DFT results

With r²SCAN, we obtain for LiAgHgSiSe₃Te (P1) an average distance between Li and its 4 nearest neighbours of 2.584 Å. Calculations on Li₂SrBr₄ (C2/m) with r²SCAN yield an average distance between Li and its 4 nearest neighbours of 2.559 Å. Calculations on NaLi₂TaSSe₃ (Cm) with r²SCAN yield an average distance between Li and its 4 nearest neighbours of 2.591 Å and an average distance between Na and its 4 nearest neighbours of 2.931 Å.